Computed values

## Rh2CeGe2 (I4/mmm, #139)
DFT-r2SCAN results
minimum Rh–Ge interatomic distance: 2.46 angstrom
minimum Ce–Ge interatomic distance: 3.23 angstrom

## Mn(SO4)F (P-1)
r2SCAN+U results
minimum S–O interatomic distance: 1.45 angstrom
minimum Mn–F interatomic distance: 1.84 angstrom
minimum Mn–O interatomic distance: 1.92 angstrom

## Y2FeIn (P4/mmm)
DFT-r2SCAN results
minimum Y–Fe interatomic distance: 3.04 angstrom
minimum Y–In interatomic distance: 3.27 angstrom

## FeWP (P2_1/m, #11)
DFT-r2SCAN results
minimum Fe–P interatomic distance: 2.16 angstrom
minimum W–P interatomic distance: 2.34 angstrom

## ordered Y3In0.75Al0.25 (P4/mmm, #123)
DFT-r2SCAN results
minimum Y–Al interatomic distance: 3.39 angstrom
shortest Y–Y distance: 3.39 angstrom
minimum Y–In interatomic distance: 3.43 angstrom

## AlCa3P3 (Cmce, #64)
DFT-r2SCAN results
minimum Al–P interatomic distance: 2.35 angstrom
minimum Ca–P interatomic distance: 2.87 angstrom

## Bi2CuF11 (P-1)
r2SCAN+U results
minimum Cu–F interatomic distance: 1.88 angstrom
minimum Bi–F interatomic distance: 1.98 angstrom

## Ti4Hf3 (P6_3/m, #176)
DFT-r2SCAN results
shortest Ti–Ti distance: 2.92 angstrom
minimum Hf–Ti interatomic distance: 2.98 angstrom

## LiPu4O12 (P-1)
r2SCAN+U results
minimum Pu–O interatomic distance: 1.85 angstrom
minimum Li–O interatomic distance: 1.98 angstrom

## Sc8C3O3N (R-3m)
DFT-r2SCAN results
minimum Sc–N interatomic distance: 2.23 angstrom
minimum Sc–C interatomic distance: 2.25 angstrom
minimum Sc–O interatomic distance: 2.31 angstrom

## Pa3NaRb4Se8 (R-3m, #166)
r2SCAN+rVV10 results
minimum Pa–Se interatomic distance: 2.89 angstrom
minimum Na–Se interatomic distance: 3.02 angstrom
minimum Rb–Se interatomic distance: 3.36 angstrom

## Pt6RhMn (P4/mmm, #123)
DFT-r2SCAN results
shortest Pt–Pt distance: 2.76 angstrom
minimum Mn–Pt interatomic distance: 2.77 angstrom
minimum Rh–Pt interatomic distance: 2.77 angstrom